PET-OMat-S (machine-learned potential) gives Pb4Zn3Te7 (space group R3m, No. 160) (remark: without LO-TO splitting) a highest zone-center phonon of 161 cm-1.
r2SCAN gives YSn3 (space group I4/mmm) a bulk modulus of 59 GPa.
WC gives CaNbVO6 (space group Cm, No. 8) (+3% [010]/[100] shear strain) (remark: doubtful) an electron effective mass of 2.49 m_e.
PBEsol gives Ta2Pt3 (space group Immm, No. 71) a volume of 15.8 Å³/atom.
r2SCAN predicts that Sr2Pt4AgAs3 (space group P-4m2, No. 115) has a formation energy of -0.75 eV/atom.
PBEsol gives zinc metaborate (space group I4/m, No. 87) a lowest optical phonon at the zone centre (negative if imaginary) of 148.0 cm⁻¹.
HSE06 gives CuAl3As2S2 (space group P-4m2, No. 115) (cell parameters taken from CuAl3As2Se2) a computed smallest direct gap of 1.986 eV.
HSE06 predicts that LaHfSbO6 (space group P312) (-0.5% biaxial strain in the (11-20) plane) has an onset of strong absorption (10 per μm) of 6.130 eV, a reflectance at 589 nm of 9.120 %, a refractive index at 589 nm of 1.865, an extinction coefficient at 589 nm of 0.000, a refractive index at 193 nm of 2.359 and an extinction coefficient at 193 nm of 0.259.